Simulation summary

| compound | case | method | remark | result |
|---|---|---|---|---|
| combined attack of HF and H3O⁺ in aqueous solution that cleaves the Si–N bond at a SiH-NH vertex of the Si4(NH)6 cage (silicon nitride cluster model, H on the other vertices) | 3 further explicit waters, etchant at 1 mol/L, its parts already together, associative path | ωB97M-V/SMD//B3LYP-D4 | this method missed its lab check; in ωB97M-V/SMD the path only runs downhill; ωB97M-V's Si-N barriers are far below those from measured etch rates | Δ‡G at 25 °C (greatest increase from the reactants or any preceding local minimum) 0.0 kJ/mol; log10 k (Eyring, per bond, k in s⁻¹, 25 °C, 1 M preassociated etchant) 12.8 |
| HfCp2Me2 adsorbed on α-cristobalite SiO2(101) with 4.9 single silanols per nm² | coverage 0.61 per nm², intact | rev-vdW-DF2//r2SCAN+rVV10 | the same calculation in r2SCAN+rVV10 missed its lab check | binding energy to the surface (negative if bound) -0.73 eV |
| gas-phase dissociative ionization e⁻ + GaMe2(NCO) → GaMe(NCO)⁺ + CH3 + 2 e⁻ | - | PBE0-D3(BJ)//ωB97X-D3(BJ) | not checked against measurements | thermodynamic threshold (T = 0 K) 10.05 eV |
| bond-breaking step BH3* → BH2* + H* on chlorine-precovered molybdenum (110), 5.3 Cl nm⁻² | 1.12 nm² cell | rev-vdW-DF2 | this method missed its lab check on clean surfaces' barriers | Ea from the adsorbed reactant 0.27 eV; TS energy shift, covered minus clean surface, gas-referenced 0.47 eV |